Calculations on a sheet of MoTe2 (two layers, parallel, Te over Mo) with HSE06@PBE (remark: doubtful: the step to a band edge, which was taken from another method's bands, may not hold here) yield an ionization energy of 4.98 eV. Calculations on an atomically thin sheet of ZrS<sub>2</sub> (bilayer, one layer rotated by 180°, S over deeper-lying S) with HSEsol yield an ionization energy of 6.93 eV. With HSE06, we obtain for an atomically thin sheet of ordered In<sub>0.5</sub>Ga<sub>0.5</sub>Se (remark: doubtful) an ionization energy of 6.36 eV. With r2SCAN, we obtain for an atomically thin sheet of GeBi<sub>2</sub>Te<sub>4</sub> (remark: doubtful) an ionization energy of 4.76 eV. Calculations on a sheet of CdI2 (two layers, parallel, I over a deeper I) with LDA yield an ionization energy of 6.30 eV. Calculations on an atomically thin sheet of NiBr<sub>2</sub> (bilayer, one layer rotated by 180°, Br over deeper-lying Br) with PBE+D3(BJ) yield an ionization energy of 5.90 eV. Calculations on an atomically thin sheet of MoSeTe (180°-twisted bilayer, Se-on-Mo stacking) with PBE+D3(BJ) (remark: doubtful) yield an ionization energy of 4.16 eV. Calculations on a sheet of Bi2Se3 (two layers, parallel, Se over Bi) with PBE+D4 yield an ionization energy of 5.63 eV.